Calculated properties

Q: What does GGA-PBE give for SrUAu6Si2 (space group P4mm)?
A: The volume is 21.2 Å³ per atom.